Relaxed structures from a DFT study of CCHCHC adsorbed on Rh(111) precovered with 4.0 CO per nm²

They can include metastable forms and reference structures, such as a clean host or a free molecule. Learned potentials proposed many of the starting structures, and made any amorphous part.

A slab (C8H2O4Rh64), relaxed in rev-vdW-DF2 with the first 32 atoms held:
78
Lattice="10.7803 0 0 -5.3901 9.336 0 0 0 22.5" pbc="T T F"
Rh 0 1.556 6
Rh 2.695 1.556 6
Rh 5.39 1.556 6
Rh 8.085 1.556 6
Rh -1.347 3.89 6
Rh 1.347 3.89 6
Rh 4.043 3.89 6
Rh 6.738 3.89 6
Rh -2.695 6.224 6
Rh 0 6.224 6
Rh 2.695 6.224 6
Rh 5.39 6.224 6
Rh -4.043 8.558 6
Rh -1.348 8.558 6
Rh 1.348 8.558 6
Rh 4.043 8.558 6
Rh 1.347 0.778 8.2
Rh 4.043 0.778 8.2
Rh 6.738 0.778 8.2
Rh 9.433 0.778 8.2
Rh 0 3.112 8.2
Rh 2.695 3.112 8.2
Rh 5.39 3.112 8.2
Rh 8.085 3.112 8.2
Rh -1.347 5.446 8.2
Rh 1.347 5.446 8.2
Rh 4.043 5.446 8.2
Rh 6.738 5.446 8.2
Rh -2.695 7.78 8.2
Rh 0 7.78 8.2
Rh 2.695 7.78 8.2
Rh 5.39 7.78 8.2
Rh 5.4 0.007 10.346
Rh 5.394 4.674 10.343
Rh -4.037 7.012 10.349
Rh 1.328 2.333 10.37
Rh 6.736 2.341 10.393
Rh 9.424 2.333 10.37
Rh 4.043 2.354 10.373
Rh -0.017 4.662 10.357
Rh 2.696 4.665 10.366
Rh 8.082 4.659 10.373
Rh -1.351 6.997 10.37
Rh 1.366 6.998 10.38
Rh 4.039 7.006 10.354
Rh -2.716 9.334 10.354
Rh 2.694 9.334 10.386
Rh 5.379 9.324 10.379
Rh 5.315 1.522 12.519
Rh -4.048 8.56 12.509
Rh 0.001 1.533 12.603
Rh 2.702 1.543 12.603
Rh -1.384 3.873 12.585
Rh 1.303 3.9 12.587
Rh 4 3.869 12.589
Rh 0 6.212 12.595
Rh 2.633 6.179 12.596
Rh 5.449 6.245 12.585
Rh -2.686 6.254 12.59
Rh -1.352 8.587 12.597
Rh 1.303 8.585 12.581
Rh 8.066 1.562 12.693
Rh 6.726 3.872 12.745
Rh 4.029 8.565 12.753
C 4.072 6.927 13.826
C 5.336 4.697 13.853
C 1.323 2.316 13.963
C -1.336 7.021 13.971
C 7.97 0.05 14.075
C 8.139 3.136 14.114
C 4.228 4.72 14.745
C 3.508 5.991 14.736
O 1.366 2.368 15.15
O -1.33 7.026 15.157
O 2.432 9.278 15.246
O 8.262 3.192 15.287
H 4.027 3.951 15.496
H 2.762 6.241 15.496

A slab (C8H2O4Rh64), relaxed in rev-vdW-DF2 with the first 32 atoms held:
78
Lattice="10.7803 0 0 -5.3901 9.336 0 0 0 22.5" pbc="T T F"
Rh 0 1.556 6
Rh 2.695 1.556 6
Rh 5.39 1.556 6
Rh 8.085 1.556 6
Rh -1.347 3.89 6
Rh 1.347 3.89 6
Rh 4.043 3.89 6
Rh 6.738 3.89 6
Rh -2.695 6.224 6
Rh 0 6.224 6
Rh 2.695 6.224 6
Rh 5.39 6.224 6
Rh -4.043 8.558 6
Rh -1.348 8.558 6
Rh 1.348 8.558 6
Rh 4.043 8.558 6
Rh 1.347 0.778 8.2
Rh 4.043 0.778 8.2
Rh 6.738 0.778 8.2
Rh 9.433 0.778 8.2
Rh 0 3.112 8.2
Rh 2.695 3.112 8.2
Rh 5.39 3.112 8.2
Rh 8.085 3.112 8.2
Rh -1.347 5.446 8.2
Rh 1.347 5.446 8.2
Rh 4.043 5.446 8.2
Rh 6.738 5.446 8.2
Rh -2.695 7.78 8.2
Rh 0 7.78 8.2
Rh 2.695 7.78 8.2
Rh 5.39 7.78 8.2
Rh 5.386 4.673 10.343
Rh -4.032 7.011 10.341
Rh 4.04 7.008 10.346
Rh 0.004 0 10.392
Rh 2.68 0.006 10.367
Rh 5.393 0.003 10.36
Rh 1.341 2.33 10.373
Rh 4.032 2.339 10.395
Rh 6.723 2.338 10.371
Rh 9.429 2.326 10.374
Rh -0.012 4.657 10.354
Rh 2.697 4.661 10.364
Rh 8.077 4.665 10.36
Rh -1.352 7.008 10.366
Rh 1.36 6.995 10.379
Rh 2.705 9.332 10.386
Rh 5.391 1.565 12.522
Rh -1.408 3.935 12.532
Rh -2.701 6.204 12.513
Rh 8.042 1.556 12.616
Rh 1.295 3.898 12.575
Rh 3.986 3.87 12.585
Rh -0.025 6.214 12.598
Rh 2.645 6.189 12.592
Rh 5.436 6.266 12.57
Rh -4.006 8.529 12.579
Rh 1.286 8.576 12.595
Rh -0.059 1.569 12.693
Rh 2.674 1.555 12.708
Rh 6.745 3.873 12.665
Rh -1.346 8.554 12.687
Rh 4.017 8.568 12.733
C 5.372 4.688 13.806
C 4.047 6.937 13.833
C 1.22 2.464 14.048
C 0.057 7.745 14.046
C 9.391 0.797 14.114
C -2.672 9.234 14.069
C 4.272 4.699 14.714
C 3.532 5.961 14.732
O 1.287 2.6 15.222
O 0.155 7.672 15.224
O -2.798 9.185 15.243
O 9.276 0.878 15.287
H 4.09 3.925 15.465
H 2.777 6.171 15.496

A slab (C8H2O4Rh64), relaxed in rev-vdW-DF2 with the first 32 atoms held:
78
Lattice="10.7803 0 0 -5.3901 9.336 0 0 0 22.5" pbc="T T F"
Rh 0 1.556 6
Rh 2.695 1.556 6
Rh 5.39 1.556 6
Rh 8.085 1.556 6
Rh -1.347 3.89 6
Rh 1.347 3.89 6
Rh 4.043 3.89 6
Rh 6.738 3.89 6
Rh -2.695 6.224 6
Rh 0 6.224 6
Rh 2.695 6.224 6
Rh 5.39 6.224 6
Rh -4.043 8.558 6
Rh -1.348 8.558 6
Rh 1.348 8.558 6
Rh 4.043 8.558 6
Rh 1.347 0.778 8.2
Rh 4.043 0.778 8.2
Rh 6.738 0.778 8.2
Rh 9.433 0.778 8.2
Rh 0 3.112 8.2
Rh 2.695 3.112 8.2
Rh 5.39 3.112 8.2
Rh 8.085 3.112 8.2
Rh -1.347 5.446 8.2
Rh 1.347 5.446 8.2
Rh 4.043 5.446 8.2
Rh 6.738 5.446 8.2
Rh -2.695 7.78 8.2
Rh 0 7.78 8.2
Rh 2.695 7.78 8.2
Rh 5.39 7.78 8.2
Rh 5.387 4.671 10.347
Rh -4.029 6.993 10.334
Rh -1.352 6.994 10.348
Rh 4.043 7.007 10.344
Rh 2.686 0.009 10.364
Rh 5.395 0.008 10.367
Rh 1.335 2.327 10.366
Rh 4.046 2.349 10.371
Rh 6.738 2.344 10.391
Rh 9.418 2.34 10.365
Rh -0.007 4.663 10.372
Rh 2.69 4.669 10.368
Rh 8.076 4.666 10.38
Rh 1.355 6.987 10.38
Rh 2.691 9.334 10.377
Rh 5.379 9.332 10.381
Rh -2.701 6.298 12.516
Rh -0.023 1.509 12.609
Rh 5.346 1.548 12.588
Rh 2.66 1.583 12.595
Rh 8.104 1.565 12.601
Rh 1.307 3.885 12.591
Rh 3.976 3.864 12.595
Rh -0.036 6.218 12.594
Rh 2.645 6.203 12.578
Rh 5.441 6.258 12.575
Rh -1.357 8.531 12.597
Rh -4.016 8.56 12.6
Rh 1.332 8.563 12.594
Rh -1.381 3.885 12.679
Rh 6.722 3.883 12.746
Rh 3.999 8.573 12.666
C 5.32 4.718 13.842
C 4.039 6.984 13.808
C 1.36 0.785 14
C 0.004 4.675 14.014
C -0.023 9.328 13.964
C 8.088 3.075 14.115
C 3.502 6.035 14.727
C 4.226 4.768 14.75
O 5.373 0.003 15.152
O 1.359 0.781 15.185
O 0.12 4.747 15.193
O 8.109 2.951 15.288
H 4.036 4.013 15.519
H 2.739 6.27 15.474

A slab (C8H2O4Rh64), relaxed in rev-vdW-DF2 with the first 32 atoms held:
78
Lattice="10.7803 0 0 -5.3901 9.336 0 0 0 22.5" pbc="T T F"
Rh 0 1.556 6
Rh 2.695 1.556 6
Rh 5.39 1.556 6
Rh 8.085 1.556 6
Rh -1.347 3.89 6
Rh 1.347 3.89 6
Rh 4.043 3.89 6
Rh 6.738 3.89 6
Rh -2.695 6.224 6
Rh 0 6.224 6
Rh 2.695 6.224 6
Rh 5.39 6.224 6
Rh -4.043 8.558 6
Rh -1.348 8.558 6
Rh 1.348 8.558 6
Rh 4.043 8.558 6
Rh 1.347 0.778 8.2
Rh 4.043 0.778 8.2
Rh 6.738 0.778 8.2
Rh 9.433 0.778 8.2
Rh 0 3.112 8.2
Rh 2.695 3.112 8.2
Rh 5.39 3.112 8.2
Rh 8.085 3.112 8.2
Rh -1.347 5.446 8.2
Rh 1.347 5.446 8.2
Rh 4.043 5.446 8.2
Rh 6.738 5.446 8.2
Rh -2.695 7.78 8.2
Rh 0 7.78 8.2
Rh 2.695 7.78 8.2
Rh 5.39 7.78 8.2
Rh 5.397 0.015 10.347
Rh 5.391 4.673 10.348
Rh -4.034 6.993 10.336
Rh -1.359 6.992 10.349
Rh 2.677 0.005 10.362
Rh 8.085 0.001 10.387
Rh 1.327 2.326 10.365
Rh 6.742 2.346 10.395
Rh 9.424 2.334 10.368
Rh 4.05 2.355 10.367
Rh -0.008 4.661 10.372
Rh 2.69 4.668 10.367
Rh 8.077 4.661 10.38
Rh 1.369 6.988 10.383
Rh 4.042 7.007 10.351
Rh 5.37 9.333 10.39
Rh 5.313 1.526 12.513
Rh -2.695 6.293 12.515
Rh -1.325 8.54 12.522
Rh 0.01 1.525 12.592
Rh 2.694 1.555 12.603
Rh 1.309 3.885 12.592
Rh 3.973 3.854 12.594
Rh -0.035 6.25 12.599
Rh 2.653 6.186 12.584
Rh 5.45 6.25 12.583
Rh -4.011 8.557 12.602
Rh 1.273 8.576 12.591
Rh 8.069 1.569 12.681
Rh -1.379 3.881 12.675
Rh 6.721 3.876 12.743
Rh 4.008 8.565 12.751
C 5.321 4.693 13.842
C 4.07 6.929 13.824
C 1.365 0.788 14
C 0.015 4.691 14.003
C 7.956 0.042 14.065
C 8.091 3.131 14.156
C 4.219 4.722 14.743
C 3.501 5.993 14.732
O 1.357 0.785 15.186
O 0.129 4.763 15.182
O 2.424 9.282 15.237
O 8.115 3.123 15.334
H 4.033 3.961 15.506
H 2.744 6.239 15.481

A slab (C8H2O4Rh64), relaxed in rev-vdW-DF2 with the first 32 atoms held:
78
Lattice="10.7803 0 0 -5.3901 9.336 0 0 0 22.5" pbc="T T F"
Rh 0 1.556 6
Rh 2.695 1.556 6
Rh 5.39 1.556 6
Rh 8.085 1.556 6
Rh -1.347 3.89 6
Rh 1.347 3.89 6
Rh 4.043 3.89 6
Rh 6.738 3.89 6
Rh -2.695 6.224 6
Rh 0 6.224 6
Rh 2.695 6.224 6
Rh 5.39 6.224 6
Rh -4.043 8.558 6
Rh -1.348 8.558 6
Rh 1.348 8.558 6
Rh 4.043 8.558 6
Rh 1.347 0.778 8.2
Rh 4.043 0.778 8.2
Rh 6.738 0.778 8.2
Rh 9.433 0.778 8.2
Rh 0 3.112 8.2
Rh 2.695 3.112 8.2
Rh 5.39 3.112 8.2
Rh 8.085 3.112 8.2
Rh -1.347 5.446 8.2
Rh 1.347 5.446 8.2
Rh 4.043 5.446 8.2
Rh 6.738 5.446 8.2
Rh -2.695 7.78 8.2
Rh 0 7.78 8.2
Rh 2.695 7.78 8.2
Rh 5.39 7.78 8.2
Rh 1.338 2.316 10.346
Rh -0.006 4.672 10.35
Rh 2.697 4.666 10.341
Rh -0.005 0.011 10.368
Rh 5.385 0.014 10.366
Rh 8.078 0.012 10.369
Rh -1.338 2.344 10.377
Rh 4.042 2.337 10.364
Rh 6.737 2.335 10.361
Rh -2.697 4.674 10.382
Rh 5.382 4.675 10.38
Rh -1.335 6.989 10.378
Rh 1.352 7.002 10.364
Rh 4.033 7.004 10.389
Rh 6.737 6.998 10.362
Rh -2.696 9.335 10.373
Rh -0.009 1.587 12.513
Rh 5.381 1.609 12.529
Rh 2.695 1.541 12.588
Rh 8.079 1.58 12.602
Rh 1.356 3.824 12.569
Rh 6.715 3.89 12.611
Rh -2.71 6.242 12.588
Rh 0.011 6.301 12.602
Rh 2.671 6.269 12.581
Rh 5.385 6.266 12.581
Rh -1.347 8.56 12.607
Rh 1.32 8.598 12.592
Rh 4.064 3.887 12.66
Rh -4.061 8.567 12.685
Rh 4.038 8.582 12.681
Rh -1.357 3.902 12.756
C 0.099 4.672 13.829
C 2.683 4.669 13.81
C 2.715 0.002 14.027
C 8.056 0.056 14.016
C 7.95 4.729 14.033
C 5.369 7.763 14.085
C 0.66 5.612 14.737
C 2.123 5.616 14.718
O 2.807 0.066 15.206
O 7.939 0.064 15.196
O 7.886 4.837 15.213
O 5.351 7.626 15.259
H 0.091 6.136 15.511
H 2.705 6.162 15.467
